Calculated properties

crystal, space group, case, method, remark, VBM depth below vacuum [eV]
Ba3P4 (010), "Fdd2, #43", 13.8 Å thick film, PBE+D4, -, 2.7
SSeW, "Cm, #8", "isolated sheet, layer count 1", DFT-LDA, doubtful, 6.0